| compound | space group | case | theory | result |
|---|---|---|---|---|
| Bi11In20AsSe48 | F222 | - | HSEsol | E_form -0.44 eV/atom |
| Ba2Cu2Cd2S5 | C2/m | (10-1) surface | r2SCAN+rVV10 | ionisation energy 4.53 eV |
| Na₅Hg₂ | Ibam | - | r2SCAN | net magnetic moment μ 0.00 μB per atom |
| barium thiocyanate | C2/c | - | DD-r2SCANH with spin-orbit coupling | calculated Eg 6.45 eV |
| NiAl2 | I4/mmm | (114) surface, no spin | r2SCAN | electron work function 4.64 eV |
| Ca11Al14O32 | C2 | Au on Al's site | r2SCAN, against HSE06's band edges | position of the defect's donor level below E_CBM 3.47 eV; acceptor energy level EA measured from the top of the valence band 3.62 eV; deepest defect transition level, from the nearer of the VBM and CBM 1.43 eV |
| Zr₂Be₂In | P4/mbm | spin-restricted | r2SCAN | mass density 6.26 g/cc; atomisation energy per atom 4.62 eV/atom; D(EF) 0.439 per eV per atom |
| Mg₆Pt₅Cu | P2/m | - | r2SCAN | E_form -0.78 eV/atom |